DFT results

compound & space group & case & functional & remark & result \\
\hline
Sc₃InAlN₅ & Cm, no. 8 & carbon dopant on a nitrogen site (next to 1 In and 5 Sc), substitution level 1/15 & r²SCAN & doubtful: the moment doesn't fit the electron count, so bands are partly filled on this k-mesh & total spin moment per cell 0.524 μ_B; largest local magnetic moment (spin contribution) 0.198 μ_B \\
β-cristobalite silicon dioxide & I4̄2d, no. 122 & fluorine dopant on an oxygen site, substitution level 1/16 & LAK & - & total spin moment per cell 1 μ_B; largest local magnetic moment (spin contribution) 0.162 μ_B \\
GeSi₁₁ & P3m1, no. 156 & neutral germanium vacancy defect, 48-site supercell & revTPSS & doubtful & total spin moment per cell 0.222 μ_B; largest local magnetic moment (spin contribution) 0.058 μ_B \\
InGaAs2 & P3m1 & neutral In vacancy (site 1 of 3), 48-atom cell & revPBE+D3(BJ) & doubtful & total spin moment per cell 1.08 μ_B \\
ilmenite-type LN & - & neutral niobium self-interstitial, 40-site supercell & DFT-LDA & - & total spin moment per cell 0.951 μ_B; largest local magnetic moment (spin contribution) 0.110 μ_B \\
In₂Ga₂P₃As & Cmm2, no. 35 & neutral indium vacancy defect, 32-site supercell & r²SCAN & doubtful: the moment doesn't fit the electron count, so bands are partly filled on this k-mesh & total spin moment per cell 0.679 μ_B; largest local magnetic moment (spin contribution) 0.177 μ_B \\
InGa3S4 & P3m1 & Zn substituting for Ga (site 1 of 3), 1 in 12 & DFT-LDA & doubtful & total spin moment per cell 0.473 μ_B; largest local magnetic moment (spin contribution) 0.086 μ_B \\
BaAg2TiS4 & I222 & neutral Ti-on-Ag antisite, 32-atom cell & r2SCAN+D3(BJ) & - & total spin moment per cell 3 μ_B; largest local magnetic moment (spin contribution) 1.170 μ_B \\
WMoTe₄ & P6̄m2, no. 187 & scandium dopant on a molybdenum site, substitution level 1/4 & DFT-LDA & doubtful & total spin moment per cell 0.030 μ_B; largest local magnetic moment (spin contribution) 0.006 μ_B \\
GaAl₃PAs₃ & R3m, no. 160 & silicon dopant on a gallium site, substitution level 1/4 & GGA-PBEsol & doubtful & total spin moment per cell 0.001 μ_B; largest local magnetic moment (spin contribution) 0.000 μ_B \\
Hf3ZrS3Se5 & P3m1 & Bi substituting for Hf (site 3 of 3), 1 in 9 & PBE+D3(BJ) & doubtful & total spin moment per cell 0.068 μ_B; largest local magnetic moment (spin contribution) 0.008 μ_B \\
TiSiO₄ (titanium orthosilicate) & C2, no. 5 & fluorine dopant on an oxygen site (site 4 of 5), 4.17% F doping & GGA-PBE & - & total spin moment per cell 1 μ_B; largest local magnetic moment (spin contribution) 0.115 μ_B \\
hexagonal lithium iodate & - & neutral antisite lithium on the iodine sublattice, 30-site supercell & PBE+D3(BJ) & - & total spin moment per cell 2 μ_B; largest local magnetic moment (spin contribution) 0.224 μ_B \\
3C-SiC & F-43m & Ga substituting for Si, 1 in 27 & r²SCAN & doubtful: the moment doesn't fit the electron count, so bands are partly filled on this k-mesh & total spin moment per cell 0.778 μ_B; largest local magnetic moment (spin contribution) 0.055 μ_B \\
scheelite-type sodium perrhenate & - & nitrogen dopant on an oxygen site, 12.5% N doping & r²SCAN & - & total spin moment per cell 1 μ_B \\
kalsilite (KAlSiO₄) & P6₃, no. 173 & nitrogen dopant on an oxygen site (2-fold site), 12.5% N doping & GGA-PBE & - & total spin moment per cell 1 μ_B; largest local magnetic moment (spin contribution) 0.782 μ_B \\
rhombohedral BFO & R3c, no. 161 & neutral bismuth vacancy defect, 30-site supercell & optB88-vdW & - & total spin moment per cell 1 μ_B; largest local magnetic moment (spin contribution) 3.613 μ_B \\
SnGe₂N₄ & P2₁/m, no. 11 & neutral germanium vacancy defect (site 1 of 2), 28-site supercell & PBE+D3 & - & total spin moment per cell 4 μ_B; largest local magnetic moment (spin contribution) 0.900 μ_B \\
K2HCl & R-3m & neutral H vacancy, 28-atom cell & GGA-PBE & - & total spin moment per cell 1.003 μ_B; largest local magnetic moment (spin contribution) 0.012 μ_B \\
HfSnO₄ & P4̄m2, no. 115 & vanadium dopant on a tin site, substitution level 1/4 & r²SCAN & - & total spin moment per cell 0.999 μ_B; largest local magnetic moment (spin contribution) 0.965 μ_B \\
B20 cobalt monosilicide & P2₁3, no. 198 & aluminum dopant on a silicon site, 25% Al doping & GGA-PBEsol & - & total spin moment per cell 0.961 μ_B; largest local magnetic moment (spin contribution) 0.249 μ_B \\
MgZnO2 & P3m1 & neutral Zn vacancy, 36-atom cell & optB88-vdW & - & total spin moment per cell 2 μ_B; largest local magnetic moment (spin contribution) 0.231 μ_B \\
CsAuSe & Cmcm, no. 63 & neutral gold vacancy defect, 24-site supercell & GGA-PBEsol & doubtful & total spin moment per cell 0.249 μ_B; largest local magnetic moment (spin contribution) 0.032 μ_B \\
CuAu-I InAlAs₂ & - & neutral indium vacancy defect, 32-atom simulation cell, -2.4% equibiaxial strain parallel to (001) & DFT-LDA & doubtful & total spin moment per cell 0.001 μ_B; largest local magnetic moment (spin contribution) 0.000 μ_B \\
wurtzite magnesium telluride & - & arsenic dopant on a tellurium site, substitution level 1/18 & GGA-PBE & doubtful & total spin moment per cell 0.312 μ_B; largest local magnetic moment (spin contribution) 0.125 μ_B \\
SnGe3SSe3 & Pm & Ga substituting for Ge (next to 1 S and 2 Se), 1 in 12 & rev-vdW-DF2 & - & total spin moment per cell 0.997 μ_B; largest local magnetic moment (spin contribution) 0.233 μ_B \\
In₃Ga₂AlP₆ & P3m1, no. 156 & neutral gallium self-interstitial, 36-site supercell & LAK & doubtful & total spin moment per cell 0.375 μ_B; largest local magnetic moment (spin contribution) 0.051 μ_B \\
Li₂AgSb & Cmcm, no. 63 & tellurium dopant on an antimony site, substitution level 1/8 & GGA-PBE & doubtful & total spin moment per cell 0.183 μ_B; largest local magnetic moment (spin contribution) 0.005 μ_B \\
schafarzikite-type NiSb₂O₄ & - & neutral antisite nickel on the antimony sublattice, 28-site supercell & GGA-PBE & not the ground state; doubtful & total spin moment per cell 5 μ_B; largest local magnetic moment (spin contribution) 1.376 μ_B \\
Co₃Zn₂O₈ & P6₃mc, no. 186 & magnesium dopant on a zinc site (4-fold site), substitution level 1/4 & GGA-PBEsol & - & total spin moment per cell 6 μ_B; largest local magnetic moment (spin contribution) 0.637 μ_B \\
InAl₃N₄ & P3m1, no. 156 & neutral nitrogen vacancy defect (site 1 of 4), 32-site supercell & GGA-PBEsol & doubtful & total spin moment per cell 0.496 μ_B; largest local magnetic moment (spin contribution) 0.015 μ_B \\
Li₂NbBiO₆ & R3, no. 146 & titanium dopant on a bismuth site, substitution level 1/4 & PBE+U & doubtful & total spin moment per cell 0.998 μ_B \\